Simulation summary

| Compound | Symmetry | Case | Theory | Remark | Result |
|---|---|---|---|---|---|
| amorphous Ga-Zn oxide (Ga:Zn = 1:5) | - | O atom (bonded to 1 Ga and 2 Zn; 3.24 Å from the defect) at an O vacancy (charge +2; the missing O was bonded to 1 Ga and 2 Zn; nearest metals Zn at 2.0 Å, Zn at 2.7 Å, Ga at 2.7 Å, Zn at 2.8 Å and Zn at 3.0 Å) | HSE06 on r2SCAN geometries | such values missed their lab check; a learned potential made the glass; includes a lasting rearrangement of the glass; the sign means little, as η is near 1 | quadrupole coupling C_Q of ¹⁷O -3.99 MHz |
| Mn-doped 4H-SiC (P6₃mc, 1.3×10²¹ cm⁻³, 2.78% of Si sites substituted) | - | dopants: neutral and periodic, site: quasi-cubic, neighbors: 4 C, lattice: undoped r2SCAN, site symmetry: 3m, SOC: off | LAK on r2SCAN geometries | not checked against measurements; another form is close in energy, and other methods may prefer it | calculated mean energy of the minority-spin impurity band in the gap (above the valence band edge) 3.01 eV; calculated bottom of the minority-spin impurity band in the gap (above the valence band edge) 2.77 eV; calculated top of the minority-spin impurity band in the gap (above the valence band edge) 3.10 eV; filling of the minority-spin impurity band in the gap 0.0 %; share on Mn of the minority-spin impurity band in the gap 75 %; share on Mn's neighbors of the minority-spin impurity band in the gap 4 % |
| anatase TiO₂/SnO₂ (001) superlattice | - | period of 5 and 1 cation planes, stress-free, I-4m2, ideal anatase frame with a ≤ b, single domain, 0 K, clamped cell | DFT (LDA) | the same calculation in r2SCAN+rVV10 missed its lab check | permittivity between fields of ±1 MV/cm (normal to the layers) 20.1; polarization induced by 1 MV/cm (normal to the layers) 1.69 μC/cm²; energy density stored at 1 MV/cm (normal to the layers) 0.85 J/cm³ |
| monoclinic HfO₂(001) hydroxylated to 7.6 bridged OH groups/nm² | - | surface Hf atom (bonded to 6 O; 1.5 Å below the adsorbate-free surface's top heavy atom) beside the adsorbed product of the step O-H* + (O)2HfCl2* → (O)3HfCl* + HCl (earlier: HfCl4 binds at O-H and loses Cl as HCl, then the grafted group loses Cl as HCl to another O-H), areal coverage of 0.95 per square nanometer | r2SCAN ΔSCF on r2SCAN+rVV10 geometries | its lab check passed, but had no case like this; its calibration, in a metal, may not carry over; the product may have lower forms; less sure for a transition metal in a compound | core-level Hf 4f7/2 binding energy (from the vacuum level of the adsorbate-free surface, calibrated to one measured line) 21.15 eV |
| amorphous Ga-Zn oxide (Ga:Zn = 5:1) | - | Ga atom (bonded to 4 O; 3.08 Å from the defect) at an O vacancy (charge 0; the missing O was bonded to 2 Ga and 1 Zn; nearest metals Ga at 1.2 Å, Ga at 1.6 Å, Zn at 2.5 Å, Ga at 3.1 Å and Ga at 3.3 Å) | DFT-r2SCAN | such values missed their lab check; a learned potential made the glass | quadrupole coupling C_Q of ⁷¹Ga -15.0 MHz; field-gradient asymmetry η 0.71 |
| hafnon (HfSiO₄) | - | hydrogen in an interstitial position adjacent to a substitutional lanthanum impurity at the hafnium site, charge +1, spin 1/2, about C1 symmetry, nucleus: O with 1 Si at 1.65 Å and 1 Hf at 2.08 Å, with the most spin | r2SCAN on HSE06 geometries | the defect's images may have set the spin's place; in a test radical the isotropic part was over 25% off the all-electron value | isotropic ¹⁷O hyperfine coupling a -81.3 MHz; axial ¹⁷O hyperfine coupling b (A∥ = a + 2b) -80.8 MHz |
| α-quartz SiO2 | P3221 | Mg on Si's site next to P on Si's site, net spin 0 μB at charge +1 and 1 μB at charge 0, in a metastable form at charge 0 | DFT-HSE06 | it has rearranged away from the named sites; a lower electronic state was found; one vibration describes it poorly; from an extrapolated curve; such barriers missed their lab check, and real ones can be far lower | classical capture barrier from the configuration-coordinate curves (electron capture at charge +1) 0.09 eV |
| SiH₃N(CH₃)₂* dissociating into N(CH₃)₂* and SiH₃* on Si-terminated RhSi (MnP type) (011) (indexed with b < a < c) precovered with 12.6 Si per square nanometre | - | lateral cell area: 1.58 nm² | RPBE//rev-vdW-DF2 | the surface itself rearranges; the search may have missed a lower arrangement of the layer; DFT didn't follow the whole path | reverse activation barrier from the separately adsorbed products 1.11 eV; energy of the transition state relative to the gas-phase reactant 0.78 eV |